According to r²SCAN, ThCu2Zn2 [I4/mmm] has a D_calc of 9.34 g/cc, an energy above the lowest-energy combination of other phases of 63 meV/atom, an E_coh per atom of 3.55 eV per atom and a DOS at the Fermi level of 0.58 per eV per atom. At the r²SCAN level, Hf5Ge3Si2O20 [I-4, tetragonal] shows a D_calc of 8.16 g/cc, an energy above the lowest-energy combination of other phases of 33 meV/atom and an E_coh per atom of 6.70 eV per atom. At the PBEsol level, Zr2VAl3 [R-3m] shows a D_calc of 5.02 g/cc, an energy above the lowest-energy combination of other phases of 27 meV/atom and a DOS at the Fermi level of 0.41 per eV per atom. According to r²SCAN, ZnBa3O4 [R-3c, rhombohedral] has a D_calc of 6.03 g/cc, an energy above the lowest-energy combination of other phases of 27 meV/atom and an E_coh per atom of 4.87 eV per atom. According to r²SCAN, NiAs-type PtSn [P63/mmc] has a D_calc of 12.84 g/cc, an energy above the lowest-energy combination of other phases of -84 meV/atom, an E_coh per atom of 5.08 eV per atom and a DOS at the Fermi level of 0.34 per eV per atom. Experimentally, PtSn (P63/mmc) has a density of 13.18 g/cm³ (niggliite, nickeline group). According to r2SCAN+rVV10, Mo7Bi8Se14S12 [P3, trigonal] has a D_calc of 6.27 g/cc, an energy above the lowest-energy combination of other phases of 16 meV/atom and an E_coh per atom of 4.01 eV per atom. According to r2SCAN+D4, Fr5SbTe4 [Cm] has a D_calc of 4.24 g/cc. At the r2SCAN+rVV10 level, TlKBr4 [I4mm, tetragonal] shows a D_calc of 4.46 g/cc, an energy above the lowest-energy combination of other phases of 93 meV/atom and an E_coh per atom of 2.51 eV per atom. According to r²SCAN, V4CsC4 [Cmmm, orthorhombic] has a D_calc of 4.54 g/cc, an energy above the lowest-energy combination of other phases of 290 meV/atom, an E_coh per atom of 5.78 eV per atom and a DOS at the Fermi level of 0.58 per eV per atom. According to r²SCAN, Zr2CsN3 [I4/mmm, tetragonal] has a D_calc of 5.98 g/cc, an energy above the lowest-energy combination of other phases of 25 meV/atom and an E_coh per atom of 5.81 eV per atom. At the r2SCAN+rVV10 level, Cs2CuTaSe4 [P2/c] shows a D_calc of 5.22 g/cc, an energy above the lowest-energy combination of other phases of -12 meV/atom and an E_coh per atom of 4.26 eV per atom. At the r²SCAN level, NaMgPt6Ag2B2 [P6/mmm] shows a D_calc of 12.36 g/cc, an energy above the lowest-energy combination of other phases of 82 meV/atom, an E_coh per atom of 4.97 eV per atom and a DOS at the Fermi level of 0.27 per eV per atom. At the r²SCAN level, Zr8C5O4 [Immm, orthorhombic] shows a D_calc of 6.33 g/cc, an energy above the lowest-energy combination of other phases of 33 meV/atom, an E_coh per atom of 7.52 eV per atom and a DOS at the Fermi level of 0.15 per eV per atom. At the r²SCAN level, Be3ZnTe4 [I-42m, tetragonal] shows a D_calc of 5.21 g/cc, an energy above the lowest-energy combination of other phases of 10 meV/atom and an E_coh per atom of 3.22 eV per atom. At the r²SCAN level, TiGaSb [P4/nmm] shows a D_calc of 6.88 g/cc, an energy above the lowest-energy combination of other phases of 128 meV/atom, an E_coh per atom of 3.70 eV per atom and a DOS at the Fermi level of 0.82 per eV per atom. According to r²SCAN, Bi2CaSe4 [Imma, orthorhombic] has a D_calc of 6.17 g/cc, an energy above the lowest-energy combination of other phases of 57 meV/atom and an E_coh per atom of 3.31 eV per atom.